Sc6FeZn5 (Immm) by PBEsol (remark: without LO-TO splitting) → highest-frequency Γ mode without LO–TO splitting 251 cm-1